Q: What does HSE give for AgAsLi₂SSe₃ [Cm]?
A: The average volume per atom is 23.4 Å^3/atom.

Task: estimate the MEAM (force field) result for Co₂Fe₃Ni₂ [R3m].
Answer: average volume per atom 11.4 Å^3/atom

Q: What does r2SCAN+SOC give for Ir₃Ru [P6₃/mmc]?
A: The average volume per atom is 14.1 Å^3/atom.

Q: What does r²SCAN give for C₂GePb₃Si₁₄ [Pm]?
A: The average volume per atom is 20.7 Å^3/atom.